## the reaction Al(EtCp)I2* → Al(EtCp)I* + I* on Al/Ir-terminated IrAl(110)
r2SCAN+rVV10//rev-vdW-DF2 results
remark: the same calculation in rev-vdW-DF2 missed its lab check; an adsorbate's ring lies on the surface, and has nearly left its metal; DFT didn't follow the whole path
activation barrier relative to the adsorbed reactant: 0.01 eV

## Ni (Fm-3m), free-standing wire, 1 nm across and running along [100],, temperature 300 K, axial current flow, 26 atoms in the 1D unit cell
r2SCAN on rescaled PBEsol geometries results
remark: not checked against measurements; a lower magnetic state may have been missed
Sharvin conductance: 10.6 G₀
area-normalized ballistic conductance: 1.04 ×10¹⁵ S/m²
ballistic G/A as a fraction of the bulk value: 0.619
conductivity relative to bulk at the same constant relaxation time: 0.632
majority-spin ballistic conductance fraction G_maj/(G_maj + G_min): 53 %

## freestanding (100)-oriented cubic Fm-3m HfO2 thin film with a thickness of 6 cation layers, double-sided H2O adsorption, 2 per side per 25 Å² cell
r2SCAN+rVV10 results
remark: not checked against measurements; the film left that phase as it relaxed, and what it became depends on the search; sensitive to the arrangement of H
mean bond length of H2O with 1 nearest-neighbour cation at the face of lower vacuum energy: 2.35 Å
average net Bader charge of H2O with 1 cation neighbor at the lower-vacuum-level surface: 0.01 e

## ScAl (Pm-3m), V_Sc–He complex, He coordinated by 8 Al and 6 Sc
r2SCAN+rVV10 on rescaled r2SCAN geometries results
remark: not checked against measurements
binding energy Eb between the vacancy and the He interstitial (zero-point vibrations omitted, positive if binding is favourable): 1.76 eV
Eb(He–vacancy) for interstitial He (positive = bound, incl. r²SCAN ZPE): 1.78 eV

## interstitial B at the coincidence interface of tetragonal MoSi2(110) with Ta-terminated WC-type TaN(0001), one solute atom per 0.71 nm², matched at 4:9 surface cells, rotated by 0.1°, TaN strained by 2.8% and 2.5%
DFT (r2SCAN) results
remark: not checked against measurements; an idealized interface, with no sites tried inside the TaN; the host has moments that may be an artifact; the conductor would break within itself first
interstitial-solute segregation energy to the TaN fracture surface from bulk MoSi2 (negative for favorable segregation): -2.49 eV

## sphalerite-type AlN with 6.25% Mg occupancy of the cation sites and a compensating vacancy fraction of 2.08% on the N sites, fully relaxed Al45Mg3N47 supercell, one special quasi-random structure
HSE06 on r2SCAN+rVV10 geometries results
remark: not checked against measurements
ΔEv relative to wurtzite (anion alignment): 0.05 eV
shift of the conduction band minimum from its wurtzite-phase value, referenced to the anions: -0.37 eV

## RhCl(PF3)2* dissociation into RhCl(PF3)* and PF3* on Al-precovered Rh(111) (11.4 Al/nm²), slab area 1.57 × 10⁻¹⁴ cm² per cell
harmonic transition-state theory on RPBE//rev-vdW-DF2 results
remark: the surface itself rearranges; the layer rearranges into a lower form than its reference; an adsorbed state may be short-lived; it may split as it lands; counts from the reactant's rearranged layer; the top may be too high, as its layer is in a higher form than the reactant's; the search may have missed a lower arrangement of the layer; may be too fast, as any rise to the separated fragments isn't counted
log10 k_fwd (s⁻¹) at 200 °C: 1.9
log10 k_fwd (s⁻¹) at 300 °C: 3.9
log10 k_fwd (s⁻¹) at 400 °C: 5.3

## AlH(CH3)2* dissociation into Al(CH3)2* and H* on Al-terminated Al3Ta(110) with 7.2 preadsorbed Br atoms per nm², slab area 1.4 × 10⁻¹⁴ cm² per cell
r2SCAN+rVV10//rev-vdW-DF2 results
remark: the same calculation in rev-vdW-DF2 missed its lab check on clean surfaces' barriers; the surface itself rearranges; the layer rearranges into a lower form than its reference; the layer has a lower arrangement that the search missed; the barrier may be too high, as the path starts above the reactants' lowest state; the saddle has no imaginary mode on a rigid slab; counts from the reactant's rearranged layer; the top may be too high, as its layer is in a higher form than the reactant's; may include a further rebuilding of the surface
activation barrier relative to the adsorbed reactant: 0.97 eV

## pristine Cu(111), band of the antisymmetric Si-C stretch of CH3 bonded to Si (mixed with the rock of CH3 bonded to Si; 2 modes per cell) at the reacting site after the step SiMe3(NMe2) → SiMe3* + NMe2*, computational cell 0.9 nm² in area
DFT (PBEsol) results
remark: such values missed their lab check in r2SCAN+rVV10; the product may have lower forms
harmonic vibrational frequency (intensity-weighted average): 652 cm^-1

## OH-terminated α-cristobalite SiO2(101) bearing 4.9 single Si–OH groups per square nanometer, Cl atom (in C6H18BiClSbSi2; bonded to Bi; accepting an H bond from O) of the adsorbed product of the step O-BiCl2* + Sb(SiMe3)3 → O-BiCl(Sb(SiMe3)2)* + SiMe3Cl (earlier: BiCl3 binds at O-H and loses Cl as HCl), surface coverage 0.61 nm⁻²
HSE06 ΔSCF on r2SCAN+rVV10 geometries results
remark: its lab check passed, but had no case like this; the product may have lower forms; less sure, as electrons probably drifted into a level that the hole pulls down
Cl 2p3/2 binding energy (referenced to the vacuum level of the adsorbate-free surface, calibrated to one measured line): 203.97 eV

## PtF(acac) + e⁻ → PtF + acac⁻ (gas-phase DEA), acac: acetylacetonato
ωB97M-V//ωB97X-D3(BJ) results
remark: not checked against measurements
thermodynamic energy threshold E_thr at 0 K: 0.89 eV

## interstitial O atom near the interface of a HfO2 layer on Si(001), 0.6 Å into the Si from interface 2, the lower (001) face of Si against HfO2, bonded to 2 Si at charge 0, bonded to 1 Hf + 1 Si at charge -2
hybrid DFT (HSE06) results
remark: one site in one model; one charge is only metastable; its rebonding leaves an atom further out short of a bond; its depth differs with its charge; this method missed its lab check; includes rebonding
ΔQ between the relaxed geometries of charge states 0 and -2: 17.6 amu^½ Å

## am-Ga2O3, Ga atom (neighbours O at 1.85, 1.89, 1.90, 1.91 and 2.12 Å; nearest metal Ga at 2.85 Å; 4.37 Å from the defect) at an O vacancy holding one H (charge 0; as H on metal; the missing O was bonded to 3 Ga; nearest metals Ga at 1.5 Å, Ga at 1.7 Å, Ga at 2.7 Å, Ga at 2.8 Å and Ga at 3.4 Å)
DFT (r2SCAN) results
remark: a learned potential made the glass; this form is never the stable one in HSE06
s contribution to the local spin moment in the PAW sphere: 0.003 electrons
p-projected spin density integrated over the atomic PAW sphere: 0.004 electrons
local d spin magnetization in the PAW sphere: 0.001 electrons

## wurtzite GaN (P63mc), Fe on Ga's site next to Li on Ga's site, charge 0, spin 5/2, about C1 symmetry, nucleus: Fe with 4 N at 1.85 to 1.95 Å, part of the defect and with the most spin
hybrid DFT (HSE06) results
remark: the ground state is unsure; may be spin-contaminated
Voronoi spin population of the atom: 3.841 electrons
atomic s spin population ρs (PAW sphere): 0.018 electrons
p-projected spin magnetization within the atom's PAW sphere: 0.079 electrons
d-projected spin magnetization within the atom's PAW sphere: 3.660 electrons

## (10-10) face of beta-Si3N4 carrying 4.5 NH2 and 4.5 NH groups per square nanometer, etch step (*N)SiF3 + HF(g) + NH3(g) → *NH + NH3(g) + SiF4(g) (HF breaking the last Si-N back bond, with NH3 as the proton's relay; once the site has reacted with 2 HF; the site also has a dative bond to *NH2), simulation box with 1.32 nm² in-plane area
transition-state theory on RPBE//r2SCAN+rVV10 results
remark: r2SCAN+rVV10 missed its lab check on barriers
log₁₀[k(25 °C)/s⁻¹] for reaction from the adsorbed complex: -5.0
log₁₀[k(250 °C)/s⁻¹] for reaction from the adsorbed complex: 2.2
log₁₀[k(600 °C)/s⁻¹] for reaction from the adsorbed complex: 6.1

## Al vacancy near the interface of pseudomorphic Al0.25Ga0.75N on GaN(0001), 6.1 Å into the Al0.25Ga0.75N from interface 2, the N-face (000-1) of GaN against Al0.25Ga0.75N, site bonded to 4 N
hybrid DFT (HSE06) results
remark: one site in one model; this method missed its lab check
defect transition level above the valence band of GaN for charge -1 → -2, without lattice relaxation after the transition: 2.33 eV
reorganization energy in the final charge state, q = -1 → -2: 0.59 eV
defect transition level above the valence band of GaN for charge -2 → -1, without lattice relaxation after the transition: 1.23 eV
reorganization energy in the final charge state, q = -2 → -1: 0.51 eV
ΔQ between the relaxed geometries of charge states -1 and -2: 1.6 amu^½ Å

## wurtzite ZnO, complex formed by Ag incorporated on the Zn sublattice and N incorporated on the O sublattice, charge +3, spin 1/2, about Cs symmetry, nucleus: Ag with 2 O at 2.00 Å and 1 N at 2.04 Å, part of the defect, 2.04 Å from the atom with the most spin
DD-PBE0 on HSE06 geometries results
Voronoi spin population of the atom: -0.095 electrons

## CdTe (F-43m), under equibiaxial tensile strain in the (100) plane, relaxed along the normal
DFT (r2SCAN) results
remark: past the first instability in r2SCAN
E_strain at 20% biaxial strain: 240.5 meV/atom
E_strain at 22% biaxial strain: 289.5 meV/atom
E_strain at 24% biaxial strain: 342.6 meV/atom
E_strain at 25% biaxial strain: 369.9 meV/atom
E_strain at 26% biaxial strain: 397.0 meV/atom

## O dangling bond (backed by one Si) with added CH3 near the interface of SiO2 on Si(001) (model 2), within non-crystalline SiO2, 3.8 Å from interface no. 2
hybrid DFT (HSE06) results
remark: one site in one model
net spin moment, q = 0: 0.00 Bohr magnetons

## CoFe (Pm-3m), [110] tensile deformation with full transverse and shear relaxation
DFT (r2SCAN) results
remark: the same calculation in PBEsol missed its lab check; in PBEsol an instability sets in before the peak
ideal strength in tension (first peak of the true stress vs. strain curve): 41.1 GPa

## cubic Y2O3 (Ia-3), complex formed by Si incorporated on the Y sublattice and a vacant O site, charge +3, on the Y site with 6 O at 2.25 to 2.33 Å, atom: O with 1 Si at 1.67 Å and 3 Y at 2.37 to 2.94 Å, 1.7 Å from the defect
HSE06 ΔSCF on r2SCAN geometries results
remark: such values missed their lab check
O 1s core-level shift (CLS) referenced to the ideal bulk crystal: 1.81 eV

## hexagonal La2O3 (P-3m1), Co incorporated on the La sublattice, charge +3, spin 5/2, about Cs symmetry, nucleus: Co with 4 O at 1.79 to 1.83 Å, part of the defect and with the most spin
DD-PBE0 on HSE06 geometries results
remark: a lower, rearranged state exists
Voronoi spin population of the atom: 3.235 electrons

## Al7BN8 (Cm), Ru on Al's site, an ordered alloy, on the 4b site with 4 N neighbours at a mean 1.90 Å
DFT (r2SCAN) results
remark: the spin is unsure
Ru local moment for q = +2 (PAW sphere): 0.63 Bohr magnetons
Ru local moment for q = 0 (PAW sphere): 0.74 Bohr magnetons
Ru local moment for q = -1 (PAW sphere): 1.33 Bohr magnetons

## otherwise bare InN(11-20), reaction H2(g) + Cl* → H* + HCl(g) (exchange with a surface group; the molecule's H atom bonds to the surface group's Cl atom, and the rest of the molecule stays on the surface) at a surface In atom, co-adsorbed H on an adjacent N, slab supercell with 1.40 nm² surface area per side
HSE06-D3(BJ)//r2SCAN+rVV10 results
remark: not checked against measurements; the saddle covers only part of the step
barrier height referenced to the adsorbed state: 0.84 eV
ETS relative to separated reactants: 0.67 eV
overall reaction barrier, maximum energy rise from any state to a subsequent state, including product desorption: 1.44 eV